First-principles data

hydroxylated α-cristobalite SiO2(101) (single silanols, 4.9 OH/nm²), reaction O-SiH(NMe2)2* + NH2 → O-Si(NMe2)2* + NH3 (hydrogen abstraction by a radical; following O-H* + SiH(NMe2)3 → O-SiH(NMe2)2* + HNMe2; the grafted Si is bonded to one O of the surface), lateral cell size 1.63 nm²
functional: HSE06-D3(BJ)//r2SCAN+rVV10 with a CCSD(T) cluster correction
remark: not checked against measurements
final-state energy with the by-product desorbed, referenced to the isolated reactants: -0.56 eV
energy of reaction with all products still adsorbed, relative to the isolated reactants: -1.11 eV
ΔE_des (gaseous product): 0.55 eV

reaction Mo(PhMe)* → Mo* + PhMe* on Mo(110)
functional: optB88-vdW//rev-vdW-DF2
remark: this method puts whole depositions too far uphill
Δ_rE for separately adsorbed species: -0.08 eV

CH2NH(a) → CH2N(a) + H(a) on the Al-terminated (110) face of Al3Ta
functional: optB88-vdW//rev-vdW-DF2
remark: not checked against measurements
Δ_rE for separately adsorbed species: 0.14 eV

reaction W(CH3NCH2)(N(CH3)2)* → W(N(CH3)2)* + CH3NCH2* on W(110)
functional: rev-vdW-DF2
remark: this method puts whole depositions too far uphill
Δ_rE for separately adsorbed species: 0.65 eV